Computed values

compound & system & method & remark & atoms-in-molecules charge on the reacting silicon atom in the transition structure [e] & atoms-in-molecules charge on the reacting hydrogen atom in the transition structure [e] \\
\hline
amorphous SiO2 surface with 1.4 free OH/nm² & etch step (*O)Si(OH)3 + H2O(g) → *OH + Si(OH)4(g) (H2O breaking the last Si-O back bond; once the site has reacted with 2 H2O), at the Si that starts bonded to O at 1.61, O at 1.63, O at 1.63 and O at 1.63 Å, whose 1.63 Å bond breaks, 1.45 nm² cell & r²SCAN+rVV10 & one patch of a glass that a learned potential made; one site of one small amorphous model; the reference surface relaxed to a lower form; the surface is metastable, as it has a lower form; charges from the smooth valence density & 3.23 & 0.68 \\